* PtSiGe (space group #74): GGA-PBEsol average volume per atom 17.0 A^3/atom
* MgNi₂B₂ (space group #139): r²SCAN elastic tensor component C33 334.1 GPa, elastic tensor component C44 99.89 GPa, Poisson's ratio (Hill) 0.293, v_L (polycrystal) 7.593 km s⁻¹, aggregate shear-wave velocity V_S 4.111 km s⁻¹, Debye temperature from elastic constants 638.6 K
* Ga₃AsTe₃ (space group #160), at 6 GPa: GGA-PBEsol (remark: doubtful) smallest first-neighbour distance of gallium 2.600 Å
* hexagonal barium fluoride, at 4 GPa: HSE conduction-band effective mass 0.57 m₀
* TiNb3S8 (space group P-3m1), -3% biaxial strain in the (0001) plane: SOGGA11 electronic density of states near the Fermi level (within about 0.4 eV) 0.441 states/eV per atom
* CaMn₂NbO₆ (space group #1): HSE formation energy per atom -2.49 eV per atom
* MnBAsO (space group #26), at 3 GPa: r²SCAN largest atomic spin magnetic moment 3.738 Bohr magnetons
* Ag₂IrBr₆ (space group #225): GGA-PBEsol average volume per atom 25.7 A^3/atom
* AlTi2BiO6 (space group I4mm): r²SCAN formation energy per atom -2.65 eV per atom
* AgCuAl₂S₄ (space group #121), at 5 GPa: SOGGA hole conductivity effective mass (directional harmonic mean) 0.530 m₀
* Cs₂CrClBr₅ (space group #107), spins alternating (001) planes: GGA-PBEsol average volume per atom 31.6 A^3/atom
* Ba2CdN2 (space group I4/mmm): GGA-PBEsol conduction-band effective mass 0.93 m₀
* Ti₃NbMn₄ (space group #69): SevenNet-0 (machine-learned potential) incompressibility 217 GPa
* Hg₂Mg₃Se₅ (space group #160): r²SCAN conduction-band effective mass 0.09 m₀
* PtNi₃Ge₂Si₂ (space group #6): GGA-PBEsol formation energy per atom -0.51 eV per atom
* C₁₆H₁₆N₂Se₄ (space group #2), on the lattice of C16H16N2S4: rVV10 conduction-band effective mass 1.33 m₀
* KHfS₂ (space group #166): PET-OMAD-S (machine-learned potential) average volume per atom 21.2 A^3/atom
* MnFe₃PtNi (space group #25), at 7.5 GPa: GGA-PBEsol (remark: doubtful) net magnetization 0.92 μB/atom
* ZnGaAlS₄ (space group #82), +2.4% biaxial strain in the (001) plane, other dimensions held: MACE-MPA-0 (machine-learned potential) E_strain 7.186 meV/atom, average of the two in-plane principal stresses (tension taken as positive) 2.128 GPa
* PuSe₂ (plutonium diselenide) (space group #129): HISS net magnetization 1.65 μB/atom
* Ag₇Ga₃ (space group #12): GGA-PBEsol (remark: without LO-TO splitting) top zone-centre optical mode 170 cm-1
* Mg₄SSe₂Te (space group #21), P-4m2 order: DD-r²SCANH calculated bandgap energy 3.55 eV
* delafossite CuAlO2 (space group R-3m), +2% uniaxial strain along [0001]: DFT-LDA E_strain 6.688 meV/atom, uniaxial tensile stress (negative in compression) 11.20 GPa
* BiBr2I (space group C2/m): HSE06+D3 average distance from the Bi site to its 6 nearest neighbors 2.942 Å
* Ca₂MnBiO₆ (space group #12): MACE-MPA-0 (machine-learned potential) incompressibility 112 GPa
* Pt₃Co₃Ni₄ (space group #156), on the lattice of Fe3Co3Ni4: HSE calculated bandgap energy 0.00 eV
* YSc₂InN₄ (space group #10): r²SCAN formation energy per atom -1.56 eV per atom
* antiperovskite Sr₃SnO (space group #221), +3% shear strain between [110] and [001]: N12 E_strain 3.225 meV/atom, shear component of the stress tensor 1.293 GPa
* ScHfNO2 (space group I212121), +2% biaxial strain in the (001) plane: mBJ calculated bandgap energy 3.44 eV
* YPt₅ (space group #8): PET-OMat-S (machine-learned potential) formation energy per atom -0.62 eV per atom
* Co2Ag3Ir3 (space group Amm2): GGA-PBEsol ρ 15.02 g cm⁻³, average nearest-neighbor distance 2.574 Å, a-axis lattice constant 2.683 Å, b-axis length 11.13 Å, c-axis lattice parameter 7.542 Å, average distance from the Ir site to its 11 nearest neighbors 2.694 Å
* RbKCdTe (space group #216): DFT-LDA conduction-band effective mass 0.34 m₀